* Gd2GeO5 [#62], (210) surface, top layer 3 O, then 2 O, from the bulk band edges: HSE06 EA 1.90 eV
* tetragonal Ni2BaAs2, (103) surface, top layer Ni, then As: r²SCAN work function 3.56 eV
* PdGeS3 [#12], antisite Pd on the Ge sublattice (Pd_Ge): HSE06 ε(+/0) − E_v 0.09 eV, E_c − ε(+/0) 2.13 eV, ε(0/-) − E_v 0.96 eV, E_c − ε(0/-) 1.26 eV, ε(-/2-) − E_v 1.94 eV, E_c − ε(-/2-) 0.29 eV
* BaVAs2O8 [P21/c], (100) surface, ending in O over O, O and BaAs, from the bulk band edges: r2SCAN+U valence band maximum below the vacuum level 7.04 eV
* germanium (Ge), interstitial Ta atom (Ta_i), under the most favorable growth conditions for the defect: r2SCAN with HSE06 band edges formation energy (charge -3, Fermi level at VBM) 8.18 eV
* Rh2MnSb [I4/mmm], (101) surface, ending in half a plane of Mn over Rh: r²SCAN isotropic surface stress f (tensile positive) 1.0 N/m
* BiSbS3 [C2/m]: HSE06 calculated monolayer band gap 2.22 eV
* SrSeO3 [P21/m], O vacancy, site 2e at 0.83 0.25 0.89: r2SCAN with HSE06 band edges (remark: further charges may be stable) FWHM at 300 K of the luminescence from electron capture by a centre of charge +1 0.65 eV